First-principles data

| formula | space group | system | theory | remark | smallest eigenvalue of the on-site force-constant matrix of Ca [eV/Å²] | middle eigenvalue of the on-site force-constant matrix of Ca [eV/Å²] | maximum principal value of the onsite force-constant tensor Φii of the calcium atom [eV/Å²] |
|---|---|---|---|---|---|---|---|
| 4H-SiC | P63mc | Ca on C's site, 4H polytype, hexagonal (h) C site, charge +2, Ca relaxed off the site | DFT-HSE06 | rough, as its electronic state depends on the k-points | 5.7 | 14.5 | 23.5 |